formula; space group; case; method; remark; result
monoclinic HfO2; P21/c; S on O's site, on the O site with 3 Hf neighbours at a mean 2.08 Å, net spin 0 μB at charge 0 and 1 μB at charge -1; DD-r²SCAN + one-dimensional multiphonon theory with HSE06 coupling; "from an extrapolated curve; near or past the s-wave limit, so it only shows fast capture; such values missed their lab check badly, and real capture can be far faster"; direct multiphonon capture cross-section at 300 K (electron capture at charge 0) 7.8e-14 cm²
an O vacancy with added N near the interface of amorphous HfO2 on amorphous In2O3; -; 0.0 Å into the amorphous HfO2 from interface 1; r2SCAN meta-GGA; "one site in one model; includes a wider rearrangement of the stack; the same calculation in HSE06 missed its lab check"; "transition level above valence band of amorphous In2O3 (+4/+3) 0.81 eV; transition level above valence band of amorphous In2O3 (+3/-1) 0.98 eV"
Si0.25Ge0.75(001) 2×1, H-covered, strained to Si, −3.0%; -; reaction H* + H* → H2(g) (recombinative desorption) at the two atoms of one dimer (Si-H and Si-H), surface supercell of 2.36 nm²; HSE06-D3(BJ)//r²SCAN+rVV10; "r2SCAN+rVV10 missed its lab check on barriers; one random arrangement of the alloy"; "activation barrier 2.63 eV; reverse barrier (from the adsorbed products) 0.57 eV"
AlH(CH3CH(CH3)O) adsorbed on Al-terminated γ-TiAl(110); -; -; rev-vdW-DF2; -; Al-H bond length within the adsorbate 1.61 Å
RuO4 + SiH2Cl2 → RuO3(SiH2ClO)Cl (addition, gas phase); -; -; ωB97X-D3(BJ); -; "Hirshfeld charge on the Ru in the first reactant 1.07 e; Si-Cl distance (reacting bond in the second reactant) 2.04 Å; Si-Cl Mayer bond order (reacting bond in the second reactant) 1.18; Hirshfeld charge on the Si in the second reactant 0.35 e"
underdense amorphous InGaZnO4 of density 5.24 g/cm³; -; "O atom (bonded to 2 In and 2 Zn; 2.63 Å from the defect) at interstitial H (charge +1; as a hydroxyl; nearest metals Zn at 2.4 Å, Zn at 2.4 Å, In at 2.7 Å, In at 2.7 Å and In at 2.7 Å)"; LAK on r²SCAN geometries; "such values missed their lab check; a learned potential made the glass"; quadrupole coupling C_Q of ¹⁷O -1.19 MHz
aqueous-phase Si–N bond cleavage by H2O in the silicon nitride model cluster SiF3-NHSiH3; -; associative pathway in pure water, 3 extra explicit H2O; B3LYP-D4/C-PCM; "this method missed its lab check; ωB97M-V's Si-N barriers are far below those from measured etch rates"; Gibbs energy rise at 25 °C (between the two points that set ωB97M-V's barrier) 24.3 kJ/mol
gas-phase dissociative ionization e⁻ + ZnEt2(thf) → ZnEt(thf)⁺ + C2H5 + 2 e⁻; -; thf: tetrahydrofuran; PBE0-D3(BJ)//ωB97X-D3(BJ); not checked against measurements; thermochemical threshold energy at 0 K 7.64 eV
surface reaction Mo(NH2)I4(ads) → Mo(NH)I4(ads) + H(ads) on the Mo/N-terminated (001) plane of β-Mo2N; -; -; harmonic transition-state theory on r²SCAN+rVV10//rev-vdW-DF2; "the same calculation in rev-vdW-DF2 missed its lab check on barriers; a pose with a barely broken bond is lower; close to its periodic image, so may depend on the cell's size"; log10 of the backward rate constant in s⁻¹ (300 °C, per site at unit coverages) 3.5
tetragonal (P42/nmc) Hf0.5Zr0.5O2 with Al on 6.25% of the cation sites and compensating vacancies on 1.56% of the O sites; -; clamped to the polar phase's (001) plane at 0% biaxial strain, in its own lowest orientation, one quasi-random Hf15Zr15Al2O63 cell; r2SCAN meta-GGA; "not checked against measurements; the tetragonal cell is distorted, and is tetragonal only on average"; "shortest edge of the pseudocubic cell 5.030 Å; middle edge of the pseudocubic cell 5.089 Å; longest edge of the pseudocubic cell 5.261 Å"
interstitial O in a stack of amorphous Al2O3 between Mo(110) electrodes with 6.2 more O per nm²; -; in the electrode, 3.3 Å from interface 1, 8.9×10¹³ cm⁻²; LAK; "one site in one model; not checked against measurements"; formation energy at the electrode's Fermi level (against O2 molecules) -1.03 eV
Zn/Zr co-substituted wurtzite GaN with cation-site fractions of 16.7% Zn and 16.7% Zr; -; (0001)-oriented film at -2% biaxial strain, single Ga32Zn8Zr8N48 special quasirandom structure; DFT (PBEsol); not checked against measurements; "lattice constant a 3.202 Å; lattice constant c 5.307 Å"
beta-Si3N4; P63/m; P on Si's site next to interstitial H, in its lowest form at each charge; HSE06 hybrid DFT; not checked against measurements; "relaxation volume (charge 0) 2.4 Å³; slope of the formation energy with tensile biaxial strain in the (001) plane (charge 0) -190 meV/%; slope of the formation energy with tensile strain under uniaxial stress along [100] (charge 0, minimum over orientations) -70 meV/%; slope of the formation energy with tensile strain under uniaxial stress along [100] (charge 0, maximum over orientations) -28 meV/%"
gaseous RuHCl2; -; name: dichlorohydridoruthenium; ωB97X-D3(BJ); -; "Ru-H distance 1.546 Å; Ru-Cl distance (center to ligand) 2.210 Å; Cl-Ru-Cl angle 171 degrees; Cl-Ru-H angle 94 degrees"
OH-terminated a-WO3 (4.1 OH/nm²) as a model for tungsten native oxide; -; reaction Hf(NMe2)4 → Hf(NMe2)3* + NMe2* (Hf(NMe2)4 = tetrakis(dimethylamido)hafnium), supercell area of 1.46 nm²; HSE06-D3(BJ)//r²SCAN+rVV10; "r2SCAN+rVV10 missed its lab check on barriers; a lower path may exist; one patch of a glass that a learned potential made"; "activation barrier (from the adsorbed state) 0.06 eV; transition-state energy (relative to the separated reactants) -1.61 eV"
amorphous In-Ga mixed oxide with a molar In-to-Ga ratio of 1:5; -; "Ga atom (neighbours O at 1.94, 1.96, 1.99 and 1.99 Å; H at 1.60 Å; nearest metal Ga at 2.96 Å; 1.6 Å from the defect) at interstitial H (charge -1; as H on metal; nearest metals Ga at 1.6 Å, In at 2.5 Å, Ga at 3.0 Å, Ga at 3.2 Å and Ga at 3.5 Å)"; LAK ΔSCF on r²SCAN geometries; "not checked against measurements; a learned potential made the glass; usually not the lowest form at this charge; without the cell's charged background, about 0.2 eV higher per unit of positive charge"; core-level Ga 2p binding-energy shift (relative to its element's mean in the defect-free film) -0.56 eV
the aqueous oxidation of the Si-Ge bond of SiH(GeH3)2-GeH3 (a cluster model of SiGe) by H2O2; -; 3 further explicit waters, etchant at 1 mol/L, one-step oxidation; r²SCAN-D4/SMD//B3LYP-D4; this method missed its lab check; "Gibbs energy of the reactant complex relative to the separated reactants (25 °C) 29.3 kJ/mol; Gibbs energy of the transition state relative to the separated reactants (Si-O forms, Ge-O forms, Si-Ge breaks, O-O breaks and 3 H transfers, 25 °C) 87.8 kJ/mol; Gibbs energy of the product complex relative to the separated reactants (25 °C) -378.1 kJ/mol"
additional Cl atom in a-MoN; -; average over structural realizations, fractional occupancy 0.5 at the lowest-energy site, at equilibrium in an ideal Cl2 atmosphere; r2SCAN meta-GGA; "not checked against measurements; a site's energy may be too low, if the glass itself settled; a most stable site has a host atom moved to another place, and a lower one may have been missed; the glass itself settled at a site, which makes this unsure; a learned potential made the glass"; "log10 of the gas pressure in bar (25 °C) -21.7; log10 of the gas pressure in bar (100 °C) -15.5; log10 of the gas pressure in bar (400 °C) -4.6"
T-phase (P4mm) PbTiO3 (001) layer between two grounded Pd (001) contacts; -; 16 cation planes thick, ending in TiO2 below and PbO above, fcc Pd strained to fit the film, abrupt single-domain model, polarized away from the top interface, planes counted from the interface that the polarization points away from; r²SCAN+rVV10; not checked against measurements; "density of states at the Fermi level in cation plane 13 0.00075 per eV per cation; density of states at the Fermi level in cation plane 14 0.024 per eV per cation; density of states at the Fermi level in cation plane 15 0.022 per eV per cation; density of states at the Fermi level in cation plane 16 0.12 per eV per cation"
quartz (silica); No. 154; Ga dopant on a Si site, charge +1, spin 1, about C1 symmetry, nucleus: O with 1 Si at 1.69 Å and 1 Ga at 1.93 Å, with the most spin, mean of 2 alike; PBEsol on HSE06 geometries; HSE06, which gave the structure, may spread the hole too far; "isotropic ¹⁷O hyperfine coupling a -8.89 MHz; axial ¹⁷O hyperfine coupling b (A∥ = a + 2b) -35.1 MHz; quadrupole coupling eQVzz/h of ¹⁷O -5.29 MHz; net spin on the atom (in its Voronoi cell) 0.506 electrons"
elementary step *AlH2(Me-amd) → *AlH2 + *Me-amd on Cu(111); -; Me-amd: N,N'-dimethylacetamidinate; harmonic transition-state theory on r²SCAN+rVV10//rev-vdW-DF2; "the same calculation in rev-vdW-DF2 missed its lab check on barriers; DFT didn't follow the whole path; a reactant or product has no intact minimum"; log10 of the backward rate constant in s⁻¹ (300 °C, per site at unit coverages) 11.7
K–Rb pair (neutral atoms, isolated); -; lowest electronic state obtained, classical binary collision, repulsive part of the potential only, energy in the centre-of-mass frame; scalar-relativistic LDA; not checked against measurements; "momentum-transfer cross section (at 100 eV) 4.50 Å²; momentum-transfer cross section (at 300 eV) 2.55 Å²; momentum-transfer cross section (at 1000 eV) 1.21 Å²; momentum-transfer cross section (at 3000 eV) 0.582 Å²"
amorphous InGaZnO_x (In/Ga/Zn molar ratio 1/1/2); -; "Zn atom (neighbours O at 1.90, 1.94, 1.94 and 2.02 Å; nearest metal Zn at 3.07 Å; 2.49 Å from the defect) at interstitial H (charge +1; as a hydroxyl; nearest metals Zn at 2.5 Å, Zn at 2.6 Å, Zn at 2.6 Å, Zn at 2.9 Å and Zn at 3.0 Å)"; LAK on r²SCAN geometries; "such values missed their lab check; a learned potential made the glass; includes a lasting rearrangement of the glass"; "quadrupole coupling C_Q of ⁶⁷Zn 17.2 MHz; field-gradient asymmetry η 0.16"
NH2/H-terminated Si(100)-(2×1) (one of each per dimer, all NH2 on the same side of the dimer row); -; (dimethylamino)trimethylsilane adsorbed, A = 1.18 nm², P = 10 Pa; transition-state theory on HSE06-D3(BJ)//r²SCAN+rVV10; not checked against measurements; log10 of the equilibrium fractional coverage by the intact molecule, ignoring reactions (250 °C) -8.1
gas-phase DEA reaction NSi2H6 + e⁻ → SiH3NSiH2⁻ + H; -; parent molecule: disilylaminyl radical; B2GP-PLYP-D3(BJ)//ωB97X-D3(BJ); not checked against measurements; thermochemical threshold energy at 0 K 0.67 eV
beta-PdBi2; -; r²SCAN geometry; DFT (PBEsol); "without dispersion, so weakly bound layers or chains may lie too far apart; the lattice has imaginary phonons at 295 K in one or more functionals"; "product ρλ of resistivity and mean free path (constant mean free path, along a) 11.7 ×10⁻¹⁶ Ω m²; product ρλ of resistivity and mean free path (constant mean free path, along c) 14.0 ×10⁻¹⁶ Ω m²; product ρλ of resistivity and mean free path (constant mean free path, from the conductivity's mean over directions) 12.4 ×10⁻¹⁶ Ω m²"
silicon carbide (SiC); No. 186; 30° Shockley partial dislocation on the basal plane, 4H polytype, Burgers vector 1/3⟨1-100⟩, line along ⟨11-20⟩, glide plane (0001), core structure: shuffle set, without the glide set's core column, dipole array with cores 17 Å apart; dielectric-dependent r²SCAN hybrid on r²SCAN geometries; "the same calculation in r2SCAN missed its lab check; the cell has little or no gap, so it may not be converged; the structures' cores lie at unlike spacings"; core energy above that of the lowest structure in r2SCAN (mean of the C and Si cores) 0.907 eV/Å
CH3NH2 adsorbed on Al-terminated θ-CuAl2(001); -; -; detailed balance with unit sticking on optB88-vdW//rev-vdW-DF2; the same calculation in rev-vdW-DF2 missed its lab check on binding energies; "log10 of the desorption rate constant in s⁻¹ (200 °C) 5.3; log10 of the desorption rate constant in s⁻¹ (300 °C) 7.2; log10 of the desorption rate constant in s⁻¹ (400 °C) 8.5"
gas-phase ion-pair formation e⁻ + B(SiMe3)Cl2 → B(SiMe3)Cl⁺ + Cl⁻ + e⁻; -; -; CCSD(T)//ωB97X-D3(BJ); not checked against measurements; thermochemical threshold energy at 0 K 7.83 eV
layered hexagonal AlN, held flat; -; epitaxial constraint: wurtzite-phase (0001), biaxial strain -1%; DFT (PBEsol); not checked against measurements; "lattice constant a 3.082 Å; lattice constant c 4.448 Å"
polar Pca2₁ phase of ZrO2 with 6.25 cat.% Nd and compensating vacancies on 1.56% of O sites; -; (001)-oriented film at +2% biaxial strain, single Zr30Nd2O63 special quasirandom structure; DFT-LDA; not checked against measurements; "mean static permittivity (at fixed strain) 27.3; static permittivity normal to the film (at fixed strain) 28.9; mean optical permittivity 5.43; static permittivity along the long axis a (at fixed strain) 22.9; static permittivity along b (at fixed strain) 30.2; static permittivity along the polar axis c (at fixed strain) 28.9"
p(2×1)-O/Mo(110) (0.5 ML, threefold hollow); -; "N atom (in N2; bonded to N) of reacted N2O (split into N2 (on Mo) and O (on Mo)), surface coverage 0.89 nm⁻²"; RPBE ΔSCF on r²SCAN+rVV10 geometries; other products may be lower; core-level N 1s binding energy (from the Fermi level, calibrated to one measured line) 398.84 eV